Simulation summary

Task: estimate the rVV10 result for GeSb2Se4 [R3m].
Answer: lowest q = 0 optical phonon frequency ν_opt (minus sign if imaginary) 36.76 cm⁻¹

Q: What does GGA-PBE give for ordered Cd0.2Zn0.8S [I-4m2]?
A: The lowest q = 0 optical phonon frequency ν_opt (minus sign if imaginary) is 34.19 cm⁻¹.

Q: What does GGA-PBEsol give for TaNb2C3 [R32] (under uniaxial strain of +3% in the [0001] direction, other dimensions fixed)?
A: The lowest q = 0 optical phonon frequency ν_opt (minus sign if imaginary) is 149.4 cm⁻¹.

Task: estimate the PBE+U result for half-Heusler TaFeSb.
Answer: lowest q = 0 optical phonon frequency ν_opt (minus sign if imaginary) 173.3 cm⁻¹, ⟨ε_∞⟩ 21.47, long-wavelength index of refraction (isotropic average) 4.634 and signed birefringence (n_ε − n_ω) 0.000

Task: estimate the PET-OMAD-S (machine-learned potential) result for YNb [P-6m2].
Answer: lowest q = 0 optical phonon frequency ν_opt (minus sign if imaginary) 65.12 cm⁻¹

Q: What does GFN1-xTB (tight binding) give for ordered Ge0.625Si0.375 [P3m1] (+2.4% [1-100] uniaxial strain)?
A: The lowest q = 0 optical phonon frequency ν_opt (minus sign if imaginary) is 44.84 cm⁻¹.

Task: estimate the GGA-PBEsol result for ordered Sn0.5Si0.5O2 [C2/m].
Answer: lowest q = 0 optical phonon frequency ν_opt (minus sign if imaginary) -80.22 cm⁻¹

Task: estimate the PET-MAD-S 1.6 (machine-learned potential) result for LaH2F [P4/mmm].
Answer: lowest q = 0 optical phonon frequency ν_opt (minus sign if imaginary) 70.65 cm⁻¹